Mo2O3 (space group R-3c) (temperature: 300, grain: 20) was studied in Boltzmann equation in PET-OMat, on a structure that the potential relaxed and DFT didn't, where its κl,avg (grain size 20 nm, 300 K, MLIP-BTE) equals 6.82 W/(m K).